rev-vdW-DF2 predicts that the reaction Ti(CH3CH(CH3)O)2* + H* → Ti(CH3CH(CH3)O)* + CH3CH(CH3)OH* on Si/Ti-terminated Ti5Si3(0001) (remark: the program warned about an electronic state) has a d(Ti–O) at the transition state for the bond being cleaved of 3.33 Å, an oxygen-hydrogen distance in the activated complex (bond being formed) of 1.25 Å, an imaginary frequency of the transition state (magnitude, rigid slab) of 1275 cm⁻¹, a net Bader charge of the adsorbate at the transition state of 0.04 e and a zero-point energy correction to the forward activation energy of -0.08 eV.
rev-vdW-DF2 gives the reaction TiO(CH3CH(CH3)O)3* → Ti(CH3CH(CH3)O)3* + O* on N/Ti-terminated TiN(100) a d(Ti–O) at the transition state for the bond being cleaved of 3.40 Å, an imaginary frequency of the transition state (magnitude, rigid slab) of 29 cm⁻¹, a net Bader charge of the adsorbate at the transition state of -1.02 e and a zero-point energy correction to the forward activation energy of -0.01 eV.